Calculated properties

At the DFT-HSE06 level, monoclinic SnAu2SbBi2 [Cm] (4 GPa) (remark: doubtful: it relaxed to a cell whose proportions differ from the given one's by over 8%) shows a computed band-gap energy of 0.0 eV.

At the DFT-HSE06 level, tetragonal InGa4PSb4 [I-4] shows a computed band-gap energy of 0.9 eV.